DFT results

* fluorinated monoclinic HfO2(-111), with 18.3 F per nm², reaction Hf(C2H5)* + F* + C2H6(g) → Hf(C2H5)2* + HF(g) at a top Hf atom (originally bonded to 6 F; already out on the surface, 6.3 Å from its lattice site), in a rebuilt form of the surface, 1.31 nm² cell: rev-vdW-DF2//r²SCAN+rVV10 (remark: not checked against measurements; the surface has many rebuilt forms, and lower ones may exist; the surface is metastable, as it has a lower form) reaction energy of the ligand's uptake 2.45 eV